At the r2SCAN+rVV10 level, a shorted parallel-plate capacitor made of (0001)-oriented WZ Al$_{0.67}$Sc$_{0.33}$N and (111)-oriented, titanium-terminated TiN electrodes (8 cation planes thick, ordered alloy with zigzag chains of the rarer cation, rock-salt TiN strained to fit the film, single domain, with 1/3 F added for each outermost cation at its top interface, polarized toward the top interface) (remark: not checked against measurements; the electrode is strained by up to 5.6%; includes any change in the interface's reconstruction) shows an energy change from the stoichiometric interface (relative to F2 at 0 K, uncorrected) of -4.58 eV per F added.